DFT results

At the rev-vdW-DF2 level, Rh(CO)2 adsorbed on Si-terminated MnP-type RhSi(011) (axes b < a < c) shows a shortest bond from adsorbate Rh to surface Si of 2.32 Å, a shortest bond from adsorbate Rh to surface Rh of 2.77 Å, a longest Rh-C bond length within the adsorbate of 1.90 Å and a C-O bond length within the adsorbate of 1.15 Å.